Computed values

With LDA, we obtain for PbSnLi₂Se₃ (space group #8) a ΔH_mix relative to Li₂Sn₂Se₃ (C2/m) and Li₂Pb₂Se₃ (C2/m) of -1.290 meV per atom.